SiH₃Cl* dissociation to SiH₂Cl* + H* over the hexagonal MoSi₂(10-11) surface with Si termination
functional: harmonic transition-state theory on rev-vdW-DF2
remark: this method missed its lab check on barriers; a pose with a barely broken bond is lower; the saddle is mainly another motion than the bond's breaking; further bonds break past the saddle
log10 of the backward rate constant in site⁻¹ s⁻¹ at 300 °C and unit coverages: 2.9

the reaction SiH4* → SiH3* + H* on Ru(0001) precovered with 11.8 Si per nm², 1.02 nm² cell
functional: harmonic transition-state theory on rev-vdW-DF2
remark: this method missed its lab check on clean surfaces' barriers; the surface itself rearranges; the layer rearranges into a lower form than its reference; the layer has a lower arrangement that the search missed
log10 of the backward rate constant in site⁻¹ s⁻¹ at 300 °C and unit coverages: -1.8